According to r2SCAN+rVV10, LiTeO2Br [P21/m] has a Vzz at the Br nucleus of -7.47 ×10²¹ V/m², a η of the EFG at Br of 0.91, a Br NQCC (absolute value) of 55.8 MHz and a highest pure quadrupole resonance frequency of bromine of 31.5 MHz.